Calculated properties

La2RuAgN (P4/mmm) was studied in r2SCAN, where its permittivity at 633 nm (ε1) equals -3.9 and its permittivity at 633 nm (ε2) equals 20. SrMg2CrN4 (Pmn21) was studied in r2SCAN shifted to the HSE06 gap, where its refractive index at 589 nm (along a) equals 2.62, its refractive index at 589 nm (along b) equals 2.60 and its refractive index at 589 nm (along c) equals 2.60. Within r2SCAN, RuSbO4 (I41md) is found to have a distance to the next valence band of its spin of 0.35 eV. CsAlPH (P63mc) was studied in r2SCAN, where its quadrupole coupling size (Al) equals 2.09 MHz, its highest NQR line (Al) equals 0.628 MHz, its field gradient Vzz (P) equals -4.13 ×10²¹ V/m², its field gradient's asymmetry (P) equals 0.00, its field gradient Vzz (H) equals 0.88 ×10²¹ V/m² and its field gradient's asymmetry (H) equals 0.00. Within r2SCAN+U, ZnMnO2 (Pna21) is found to have an electrons per atom (filled shells, Zn 3d) of 9.9, a band centre from the valence band top (filled shells, Zn 3d) of -5.01 eV, an electrons per atom (filled shells, Mn 3d) of 5.2, a band centre from the valence band top (filled shells, Mn 3d) of -2.04 eV, an electrons per atom (filled shells, O 2p) of 5.3 and a band centre from the valence band top (filled shells, O 2p) of -3.41 eV. Y3Mg3PtGe2 (P-62m) was studied in r2SCAN, where its states at the Fermi level per eV per atom of its element (Y 4d) equals 0.44, its states at the Fermi level per eV per atom of its element (Pt 5d) equals 0.083, its states at the Fermi level per eV per atom of its element (Ge 4s) equals 0.003 and its states at the Fermi level per eV per atom of its element (Ge 4p) equals 0.18. Na2PoO2(OH)4 (C2/c) was studied in r2SCAN+rVV10, where its formation energy equals -1.21 eV per atom. Within r2SCAN+rVV10, RbPbTmBr6 (P312) is found to have a formation energy of -1.74 eV per atom.